First-principles data

PVSe$_{2}$Te$_{2}$ [P2/m]
functional: LDA
remark: doubtful: it includes the strain energy of another functional's geometry
formation energy per atom: -0.2 eV/atom

YAlN2 [P3m1]
functional: GGA-PBEsol
remark: doubtful: it includes the strain energy of another functional's geometry
formation energy per atom: -1.3 eV/atom

GaIn$_{2}$Se$_{2}$S$_{2}$ [P3m1]
functional: PBE+D3(BJ)
formation energy per atom: -0.5 eV/atom

Mo2S3Se [P-6m2], P-6m2 order with 15% unlike pairs
functional: PBE+D3(BJ)
formation energy per atom: -0.9 eV/atom

NiRuGe [P6$_{3}$/mmc]
functional: GGA-PBEsol
formation energy per atom: -0.1 eV/atom

Al$_{3}$Ga$_{5}$As$_{8}$ [P3m1], P3m1 site ordering, fraction of unlike pairs = 38%
functional: LDA
remark: doubtful: it includes the strain energy of another functional's geometry
formation energy per atom: -0.3 eV/atom

rocksalt NbN
functional: GGA-PBEsol
formation energy per atom: -1.2 eV/atom
experiment: NbN (phase not stated): formation enthalpy -236.4 kJ/mol (298.15 K)

InAg3O2 [Cmce]
functional: LDA
formation energy per atom: -0.2 eV/atom

Ga4AsPSb2 [Pm]
functional: PET-MAD-S 1.6 (machine-learned potential)
formation energy per atom: -0.3 eV/atom

SnSi5C2Ge4 [Cm]
functional: GGA-PBE
formation energy per atom: 0.2 eV/atom

In$_{3}$Sr$_{2}$As$_{3}$ [P4mm]
functional: GGA-PBEsol
formation energy per atom: -0.5 eV/atom

NbTe$_{2}$, isolated sheet
functional: GGA-PBEsol
formation energy per atom: -0.4 eV/atom

NiGe [P6$_{3}$/mmc]
functional: GGA-PBEsol
formation energy per atom: -0.3 eV/atom

Hg3Sb2 [Pn-3m]
functional: AM05
remark: doubtful: it includes the strain energy of another functional's geometry
formation energy per atom: 0.2 eV/atom

Ni$_{4}$HfCaSi$_{4}$ [C2/m]
functional: PW91
remark: doubtful: it includes the strain energy of another functional's geometry
formation energy per atom: -0.7 eV/atom

CuCaS$_{2}$ [P4/mmm]
functional: GGA-PBE
formation energy per atom: -1.0 eV/atom